r2SCAN+rVV10 run on monoclinic disodium trititanate (Na₂Ti₃O₇) (space group P2₁/m) finished: cohesive energy = 6.14 eV per atom
r2SCAN+rVV10 run on V4O7 (space group P-1) finished: cohesive energy = 6.33 eV per atom [experimental value: cohesive energy = 6.0567 eV per atom (triclinic, 0 K)]
r2SCAN+rVV10 run on NaTl-type LiIn finished: cohesive energy = 2.48 eV per atom
r2SCAN+rVV10 run on monoclinic Ba₂ZnV₂O₈ (space group P2₁/c) finished: cohesive energy = 5.86 eV per atom
r²SCAN run on Heusler Mn2VAl (space group Fm-3m) finished: cohesive energy = 4.04 eV per atom
r²SCAN run on cubic ruthenium diselenide finished: cohesive energy = 4.31 eV per atom [experimental value: cohesive energy = 4.59 eV per atom (heats of formation)]
r2SCAN+rVV10 run on calcite-type GaBO3 (space group R-3c) finished: cohesive energy = 5.98 eV per atom
r²SCAN run on vulcanite cupric telluride finished: cohesive energy = 3.16 eV per atom [experimental value: cohesive energy = 578 kJ/mol (heats of formation)]
r²SCAN run on braunite Mn₇SiO₁₂ finished: cohesive energy = 5.29 eV per atom
r²SCAN run on Ag7AsS6 (space group P213) finished: cohesive energy = 3.04 eV per atom
r2SCAN+rVV10 run on CsCu2I3 (space group Cmcm) finished: cohesive energy = 2.96 eV per atom
r2SCAN+rVV10 run on tetragonal stannic fluoride (SnF₄) (space group I4/mmm) finished: cohesive energy = 4.08 eV per atom [experimental value: cohesive energy = 3.69 eV per atom (heats of formation)]
r2SCAN+rVV10 run on face-centered cubic strontium finished: cohesive energy = 1.94 eV per atom [experimental value: cohesive energy = 39.7 kcal/mol (heat of sublimation)]
r²SCAN run on monoclinic Pb₇O₄(BO₃)Br₃ (space group C2/c) finished: cohesive energy = 4.23 eV per atom
r2SCAN+rVV10 run on tetragonal Cs₂Ag₂TiS₄ (space group P4₂/mcm) finished: cohesive energy = 3.99 eV per atom
r2SCAN+rVV10 run on K2SO4 (space group Pnma) finished: cohesive energy = 4.43 eV per atom